compound; symmetry; case; functional; remark; electron effective mass m* [mₑ]
Be2GeSiP4; I-4; -; LDA; -; 0.33
Li4NCl; R-3m; under biaxial strain of -0.5% in the (0001) plane; LDA; -; 0.41
Ge3Si; P-4m2; under 4 GPa; LAK; doubtful; 0.26
Y2Si2S7; C2/m; -; BEEF-vdW; -; 0.44
BaSr2Sc4O9; R-3m; -; TM; -; 0.65
KGaGe; P63/mmc; -; r²SCAN; -; 0.34
GaAl4P2As3; Imm2; -; SOGGA; doubtful; 0.36
RbZnI3; Cmc21; -; GGA-PBEsol; -; 0.30
BiSbSeTe2; R-3m; -; HSE; -; 0.10
LiCaCoH6; F-43m; -; LDA; -; 0.63
BaCaZnTe3; Cmcm; -; r²SCAN; -; 0.37
GeSbS3; R-3; -; HSE06+D3(BJ); -; 0.21
HgMg4Se2Te3; R3m; -; GGA-PBEsol; -; 0.11
Ca2LaTaSe6; R-3; -; GAM; doubtful; 0.68
Mg2CdZnO4; R3m; -; rVV10; -; 0.23
LaYSc2Ge2O10; C2; -; rVV10; -; 0.46
InAlO3; Pmn21; -; GGA-PBEsol; -; 0.36
Na2TeBr6; Fm-3m; -; GGA-PBEsol; -; 0.32
InAl3PSb3; R3m; -; r²SCAN; -; 0.11
Sc2BiAsO6; R3m; -; r²SCAN; -; 0.70
GaBiS3; P21/m; -; GGA-PBEsol; -; 0.79
Ti2S4Br3Cl; P1; -; rVV10; doubtful; 2.69
Ca8N2Sb2TeSe; Amm2; -; r²SCAN; -; 0.33
Sn5SiN8; Pm; -; r²SCAN; -; 0.17
Al3InS4Se2; Cm; -; GGA-PBEsol; -; 0.30
CsK2Tl3I6; Cm; -; LDA; -; 0.33
P4O2S2TeSe; Cm; -; r²SCAN+D3(BJ); -; 0.35
TiRhAs; F-43m; -; LDA; -; 0.60
GaAl4N5; I4/m; -; r²SCAN; -; 0.47
BaTl2S2Se2; Cccm; -; rMGGAC; -; 0.46
MgAs2; I4122; -; WC; -; 0.13
SrLaNS; R3m; -; GGA-PBEsol; -; 0.57